Simulation summary

Within DFT (PBEsol), HgBe₃S₂Se₂ in Pmm2 (-1% biaxial strain in the (010) plane) is found to have a strain energy Es of 1.978 meV/atom and an average of the two in-plane principal stresses (tension taken as positive) of -1.619 GPa.
GeBr₄ in P2₁/c was studied in HSE06@PBE, where its calculated minimum direct band gap equals 4.236 eV.